Computed values

CoScO3 (space group Ibca) was studied in HSE06, where its calculated Eg^dir equals 2.67 eV.
NbRuSb half-Heusler was studied in HSE06, where its calculated Eg^dir equals 2.33 eV.
Ca8(HTe)(OH)15 (space group Cm) was studied in r2SCAN+rVV10, where its calculated Eg^dir equals 3.56 eV.
Within HSE06, antiperovskite Sr3GeO (space group Pnma) is found to have a calculated Eg^dir of 0.78 eV and a calculated band gap with SOC of 0.74 eV.